Calculated properties

Ag2Co3 (P3m1) was studied in SOGGA, where its density of states within about 0.4 eV of the Fermi level equals 0.939 states/eV per atom, its spin polarisation near the Fermi level equals -63.17 % and its largest spin moment on one atom equals 1.842 μB.
Within DFT-PBEsol, the (11-20) face of AlCaGaIr (R3m) (4.3 Å film) is found to have a surface energy of 1.21 J/m2.
Within DFT-HSE06, a Cd dopant on an In site (12-fold site) in In5LaMn (P4/mmm) (1 in 20) (remark: doubtful: it includes the strain energy of another functional's geometry) is found to have a substitution energy of 0.10 eV.
The (11-20) surface of AgCu3Al3 (R3m) (5.5 Å film) was studied in DFT-r2SCAN (remark: doubtful: the cells may differ in a second way, such as a distortion that only some of them made, so their differences needn't come from the stated change), where its surface energy equals 1.15 J/m2.
A Sn dopant on a Mg site in Ba2MgO6Ru (Fm-3m) (1 in 4) was studied in DFT-r2SCAN (remark: not the ground state), where its lattice constant a equals 8.088 Å, its mean distance from the doped site to its 6 nearest neighbours equals 2.048 Å and its change in volume per atom equals 1.222 %.
A Ni dopant on a Co site (site 8 of 9) in Ag7Co9 (P3m1) (3.7% Ni) was studied in DFT-PBEsol, where its lattice constant a equals 2.661 Å, its lattice constant c equals 34.66 Å, its mean distance from the doped site to its 12 nearest neighbours equals 2.612 Å and its change in volume per atom equals -0.198 %.
Within mBJ, a Hf dopant on a Ga site in alpha-Ga2O3 (R-3c) (25% Hf) is found to have a net spin moment of the cell of 1 μB and a largest spin moment on one atom of 0.456 μB.
Within vdW-DF3-opt2, an Au dopant on a Nb site (6-fold site) in B2Nb3 (P4/mbm) (1 in 18) is found to have a substitution energy of 3.78 eV.
Within r2SCAN+D3(BJ), a Ge dopant on a Ta site (13-fold site) in SeTa2 (P4/nmm) (1 in 16) is found to have a density of states within about 0.4 eV of the Fermi level of 0.459 states/eV per atom.
The (110) face of Heusler GaNi2Zr (Fm-3m) (8.5 Å film) was studied in DFT-PBEsol, where its surface energy equals 1.75 J/m2.
Within WC, the (100) face of SiTi8 (I4/mmm) (12.9 Å film) (remark: doubtful: it includes the strain energy of another functional's geometry) is found to have a surface energy of 2.31 J/m2.
The (010) face of CaCd2Cs2S4 (C2/m) (4.2 Å film) was studied in DFT-HSE06, where its electron affinity equals 2.25 eV.
FeNbTi2 (Cmmm) was studied in DFT-HSE06, where its calculated band gap equals 0.00 eV.
Within HSE06+D3(BJ), V substituting for Ta (site 2 of 2) in 6R-TaS2 (R3m) (1 in 8) is found to have a density of states within about 0.4 eV of the Fermi level of 0.253 states/eV per atom, a spin polarisation near the Fermi level of 6.03 %, a net spin moment of the cell of 2.394 μB and a largest spin moment on one atom of 1.813 μB.
Within r2SCAN+D4, As substituting for Te in Mg2SiTe4 (I-42m) (1 in 20) is found to have a net spin moment of the cell of 1 μB and a largest spin moment on one atom of 0.292 μB.
Within DFT-PBEsol, AlFeLa2O6 (R-3) (remark: not the ground state) is found to have a largest spin moment on one atom of 3.879 μB.